First-principles data

1. manganese aluminate spinel (Fd3̄m): r2SCAN+U energy to sulfide it with H2S -0.41 eV per H₂S